Calculated properties

We ran HSE06 on Pu₂Na₃SbSe₆ (C2/m) and found that its calculated band gap is 2.3 eV.
We ran GW (G₀W₀@r2SCAN) on AgCuCdSiTe4 (I-4) and found that its calculated band gap is 1.2 eV.
We ran HSE06 on barium cobalt fluoride (BaCoF₄) (I4/mcm) and found that its calculated band gap is 4.8 eV.
We ran HSE06 on aluminum chromium sulfide (Al₂CrS₄) (Fd3̄m) and found that its calculated band gap is 1.0 eV.
We ran HSE06 on strontium aluminum fluoride (SrAlF₆) (Fm3̄m) and found that its calculated band gap is 0.9 eV.
We ran HSE06 on NaCa3PtO6 (R-3c) and found that its calculated band gap is 0.6 eV.
We ran HSE06 on Cs3Sr2NpSe6 (C2/m) and found that its calculated band gap is 1.5 eV.
We ran HSE06 on Cs2BaNpO6 (Fm-3m) and found that its calculated band gap is 0.4 eV.
When Cu2CdGeSe3S (Cm) is calculated with GW (G₀W₀@r2SCAN), the calculated band gap is 0.9 eV.
We ran HSE06 on Ac3NiGa2O9 (P-3m1) and found that its calculated band gap is 0.2 eV.
We ran HSE06 on Li2CoFeO4 (Imma) and found that its calculated band gap is 2.9 eV.
When tetragonal Ru₂Ge₃ (at the r²SCAN equilibrium geometry) is calculated with G₀W₀@PBE, the calculated band gap is 0.6 eV. In the lab, Ru2Ge3 (P-4c2) shows a band gap of 0.34 eV (tetragonal high-temperature phase, high-temperature phase, gap derived from resistivity, resistivity vs temperature).
When Pu2(CN2)N2 (P-3m1) is calculated with HSE06, the calculated band gap is 1.5 eV.
When La₆CSb₂ (Fm3̄m) is calculated with r2SCAN+rVV10, the calculated band gap is 0.0 eV.
We ran G₀W₀@HSE06 on ruthenium selenide (RuSe₂) (Pa3̄) (at the r²SCAN equilibrium geometry) and found that its calculated band gap is 1.1 eV. When it is measured, the band gap is 0.9 eV.
We ran G₀W₀@r2SCAN, plus r2SCAN's shift by spin-orbit coupling on pyrochlore Ti₂Y₂O₇ (at the r²SCAN equilibrium geometry) and found that its calculated band gap is 4.6 eV.